First-principles data

## AcNaS2 in R-3m, rhombohedral
r2SCAN results
shear modulus: 22 GPa
Young's modulus E: 55 GPa

## Sc2Mo in Cmcm
r2SCAN results
shear modulus: 21 GPa
Young's modulus E: 57 GPa

## Sr2Bi2S5 in Pnma
r2SCAN+rVV10 results
shear modulus: 20 GPa
Young's modulus E: 53 GPa

## CoTcZr2 in Fm-3m, cubic
r2SCAN results
shear modulus: 74 GPa
Young's modulus E: 192 GPa